Computed values

We ran r²SCAN on La4IrGa3 (Pmm2) and found that its unscreened Drude plasma energy is 2.46 eV, its minimum unscreened plasma energy over polarizations is 1.90 eV, its lowest plasmon excitation energy is 12.27 eV, its plasmonic FOM (−Re ε/Im ε) at 633 nm is 0.05, its solar energy absorption of an opaque layer is 43 % and its light transmittance τ_v of a 10 nm layer is 25 %.
We ran r²SCAN shifted to the HSE06 gap on TlHSO4 (P21/m) and found that its real part of the refractive index for E ∥ b at 589 nm is 1.74, its 589 nm refractive index along an indicatrix axis inclined at 44° to a is 1.75 and its n(589 nm) at 32° from c is 1.79. As measured, TlHSO4 (β) has a refractive index of 1.679 (at 589 nm, middle principal value).
We ran r²SCAN on Sc4ZrCu (P4/mmm) and found that its unscreened Drude plasma energy is 2.95 eV, its minimum unscreened plasma energy over polarizations is 2.06 eV, its lowest plasmon excitation energy is 13.61 eV, its plasmonic FOM (−Re ε/Im ε) at 633 nm is 0.42, its solar energy absorption of an opaque layer is 40 % and its light transmittance τ_v of a 10 nm layer is 39 %.
We ran r²SCAN on ZrNiIr (P63/mmc) and found that its calculated E_g^SOC is 0.00 eV.
We ran r²SCAN on CaPd2In5 (Immm) and found that its average volume per atom is 22.9 Å³/atom.
We ran r²SCAN on YCoGe2 (Immm) and found that its bare plasma frequency ω_pl is 2.81 eV, its Fermi velocity v_F (rms) is 3.95 ×10⁵ m/s, its product of resistivity and mean free path is 25.9 ×10⁻¹⁶ Ω m², its minimum plasma energy ħω_p is 1.57 eV, its ω_p,max is 4.20 eV and its resistivity scaling figure of merit ρλ for the best axis is 11.9 ×10⁻¹⁶ Ω m².
We ran HSE on Rb2Cd3SiAs4 (Cm) and found that its calculated electronic band gap is 0.00 eV.
We ran r²SCAN on La2YCo2 (C2/c) and found that its La-5d N(E_F) per eV per La atom is 0.62, its La-4f N(E_F) per eV per La atom is 0.048, its Y-4d N(E_F) per eV per Y atom is 0.66 and its Co-3d N(E_F) per eV per Co atom is 0.42.
We ran r²SCAN on Y2MgCo5B2 (P4/mbm) and found that its magnetic moment per atom is 0.03 Bohr magnetons per atom.
When Na3Cr3VSe8 (R-3m) is calculated with r²SCAN, the magnetic moment per atom is 0.67 Bohr magnetons per atom.
We ran r²SCAN on ordered AgIn0.5Ga0.5 (R-3m) and found that its calculated electronic band gap is 0.00 eV.
We ran r²SCAN+rVV10 on Cs3SmU2S6 (C2/m) and found that its minimum samarium–sulfur bond distance d_min is 2.83 Å, its minimum uranium–sulfur bond distance d_min is 2.83 Å and its minimum cesium–sulfur bond distance d_min is 3.48 Å.
When Li3Cu3MnO8 (R-3m) is calculated with r²SCAN, the E_hull is 39 meV per atom, the cohesive energy is 4.24 eV/atom and the density ρ is 4.77 g cm⁻³.
We ran r²SCAN on Cu5Zn2Ga2 (C2/m) and found that its ε_1 at 633 nm is -13 and its optical dielectric constant (imaginary part, 633 nm) is 11.
We ran r²SCAN on Sc2OsPt (Fm-3m) and found that its enthalpy of formation is -0.91 eV/atom.
We ran r²SCAN on Ba2Ag3AuZn4 (P-4m2) and found that its 5p-projected electron count per Ba site in the occupied bands is 6.0, its mean energy of the filled barium 5p states measured from the Fermi level is -13.86 eV, its 4d-projected electron count per Ag site in the occupied bands is 9.9, its mean energy of the filled silver 4d states measured from the Fermi level is -5.11 eV, its 5d-projected electron count per Au site in the occupied bands is 9.8 and its mean energy of the filled gold 5d states measured from the Fermi level is -4.65 eV.